Calculated properties

At the RPBE level, distorted cubic TaN(100), bare, with adsorbed PH$_3$ (coverage 0.65 per nm², intact) (remark: the thin slab distorts; the surface is metastable, as it has a lower form) shows a shortest bond from adsorbate P to surface Ta of 2.63 Å.